- Y₃In₂Al₂GaN₈ (Cm): PET-OMAD-S (machine-learned potential) (remark: doubtful: the cell and its end members may not have kept one structure) mixing energy relative to Y₃In₂Al₃N₈ and Y₃In₂Ga₃N₈ in the Cm structure 3.416 meV per atom